Simulation summary

r2SCAN+rVV10 gives amorphous Hf53Al39Nb8 oxide (remark: a learned potential made the glass) a harmonic vibrational heat capacity per unit mass at 100 K of 0.134 J/(g K), a harmonic vibrational heat capacity per unit mass at 150 K of 0.209 J/(g K), a harmonic vibrational heat capacity per unit mass at 200 K of 0.271 J/(g K), a harmonic vibrational heat capacity per unit mass at 250 K of 0.320 J/(g K), a harmonic vibrational heat capacity per unit mass at 300 K of 0.357 J/(g K) and a harmonic vibrational heat capacity per unit mass at 400 K of 0.405 J/(g K). r2SCAN+rVV10 predicts that amorphous Al46Ta38Hf16 oxide (remark: a learned potential made the glass; this method failed its lab check; its conductivities tend to be low) has a κ$_{AF}$ at 600 K of 0.984 W/(m·K). r2SCAN+rVV10 predicts that amorphous SbTe (atomic ratio Sb:Te = 17:83) (remark: a learned potential made the glass) has a harmonic vibrational heat capacity per unit mass at 500 K of 0.196 J/(g K) and a harmonic vibrational heat capacity per unit mass at 600 K of 0.196 J/(g K). r2SCAN+rVV10 predicts that an amorphous solid of 62.5% Al2O3, 37.5% P2O5 by moles (remark: a learned potential made the glass) has a glass-limit thermal conductivity at 300 K from Cahill's formula of 1.2 W/(m·K), a high-temperature limit of the Cahill-Pohl minimum thermal conductivity of 1.4 W/(m·K), a longitudinal speed of sound of 6.25 km/s and a shear wave velocity of 3.60 km/s. r2SCAN+rVV10 predicts that amorphous In–Mg–Sn–W–O (13.6 at.% In, 9.9 at.% Mg, 7 at.% Sn, 6.3 at.% W and 63.2 at.% O) (remark: a learned potential made the glass) has an electronic dielectric constant of 4.05 and a static permittivity ε$_s$ of 18.1. DFT-HSE06 gives H on O's site in amorphous SiO2 (mean over sites) (remark: this method failed its lab check; a learned potential made the glass; HSE06 spreads holes too much in silica) a (0/+) donor level above the valence band of 4.61 eV, a (0/+) donor level below the conduction band of 2.88 eV, a (-/0) acceptor level above the valence band of 5.35 eV, a (-/0) acceptor level below the conduction band of 2.15 eV, a (-/+) transition level above the valence band of 4.98 eV and a (-/+) transition level below the conduction band of 2.52 eV. r2SCAN+rVV10 predicts that amorphous Ta–Mg–Si–Hf–O (17.2 at.% Ta, 9.8 at.% Mg, 4 at.% Si, 2.7 at.% Hf and 66.3 at.% O) (remark: a learned potential made the glass) has a material density of 6.367 g/cm^3, a Young's modulus E of 99.754 GPa, a mean cation coordination number of 5.362, an average bond length of 1.969 Å and a formation energy of -3.068 eV/atom. a learned potential predicts that amorphous Si–Sr–Sc–O–N (26.5 at.% Si, 7.3 at.% Sr, 4.6 at.% Sc, 50.5 at.% O and 11.1 at.% N) has a mass density ρ$_m$ of 3.027 g/cm^3, an atomic number density of 71.385 atoms/nm³ and a mean cation coordination number of 4.729.